Within r²SCAN, the (11-26) surface of YZr2B6 (P6/mmm) is found to have a specific surface energy of 2.8 J/m^2.
the AuMg2Ag3Ge2Te8 (102) surface (P-4, tetragonal) was studied in r2SCAN+rVV10, where its specific surface energy equals 0.4 J/m^2.
Within r²SCAN, the PtMgLa (21-30) surface (P-62m, hexagonal) is found to have a specific surface energy of 1.0 J/m^2.
Within r²SCAN, the BeOsGe (100) surface (Fdd2, orthorhombic) is found to have a specific surface energy of 2.2 J/m^2.
the Al2Cr3Ge4 (010) surface (Fdd2, orthorhombic) was studied in r²SCAN, where its specific surface energy equals 0.9 J/m^2.
the Be3WMg2C4 (10-11) surface (P-3m1, trigonal) was studied in r²SCAN, where its specific surface energy equals 1.5 J/m^2.
the BaLi2GeS4 (110) surface (I-42m, tetragonal) was studied in r²SCAN, where its specific surface energy equals 0.5 J/m^2.
the KF (21-30) surface (P6_3/mmc, hexagonal) was studied in r²SCAN, where its specific surface energy equals 0.4 J/m^2.
the Li2Te (11-22) surface (P6_3/mmc, hexagonal) was studied in r2SCAN+D4, where its specific surface energy equals 0.2 J/m^2.
the Ti5Al4ScN10 (01-11) surface (P3m1, trigonal) was studied in r²SCAN, where its specific surface energy equals 2.4 J/m^2.
Within r²SCAN, the Pt4PdS5 (312) surface (P4_2/m, tetragonal) is found to have a specific surface energy of 1.1 J/m^2.
The (102) surface of HfF4 (I4/mmm) was studied in r2SCAN+rVV10, where its specific surface energy equals 0.5 J/m^2.
Within r2SCAN+rVV10, the PtScLi (021) surface (Cmcm, orthorhombic) is found to have a specific surface energy of 1.4 J/m^2.
The (10-1) surface of Li2Ni19Si6O32 (C2/m) was studied in r²SCAN (remark: may be polar), where its specific surface energy equals 1.5 J/m^2.
Within r²SCAN, the (110) surface of TiRhBi (F-43m) is found to have a specific surface energy of 1.4 J/m^2.
the RhNbGe (101) surface (Pnma, orthorhombic) was studied in r2SCAN+rVV10, where its specific surface energy equals 2.6 J/m^2.